According to r2SCAN, an O atom (bonded to 2 Ga and 1 Zn; 2.18 Å from the defect) at interstitial H (charge +1; as a hydroxyl; nearest metals Ga at 2.5 Å, In at 2.6 Å, In at 2.8 Å, Zn at 2.8 Å and Ga at 2.8 Å) in non-crystalline InGaZnO4 (remark: such values missed their lab check; a learned potential made the glass) has a quadrupole coupling C_Q of ¹⁷O of -3.11 MHz and a field-gradient asymmetry η of 0.54.